Computed values

compound, space group, method, remark, result
MgPb2S2Se, I4/mmm, DFT-PBE, -, formation energy -0.75 eV per atom
Si2GeC, P-4m2, PET-OMAD-S (machine-learned potential), doubtful: the cell and its end members may not have kept one structure, energy of mixing from SiC and SiGe in the F-43m structure 369.3 meV/atom